Compound	System	Functional	Remark	log10 θ_mol,eq (fractional, non-reactive) at 250 °C
methylated amorphous SiO2 (a model of SiOCH), with 2.8 Si-CH3 and 1.4 OH per nm²	tricarbonyl(trimethylenemethane)ruthenium adsorbed on a full inhibitor layer of HCOOH (bound by HCOOH + OH* → CHO2* + H2O; 1.4 per nm²), less one molecule per cell,, 1.45 nm² cell, gas at 10 Pa	transition-state theory on ωB97M-V//r2SCAN+rVV10	not checked against measurements; one patch of a glass that a learned potential made; the slab may have a lower form; with estimated vibrations	-9.0